Calculations on C13H17ClN4O3 (P-1) with r2SCAN+rVV10 shifted to the HSE06 gap yield a refractive index at 589 nm for light polarized at 30° to a of 1.60, a refractive index (589 nm, 28° from c) of 1.89 and a refractive index for 589 nm light polarised at an angle of 14° to the b-axis of 2.10.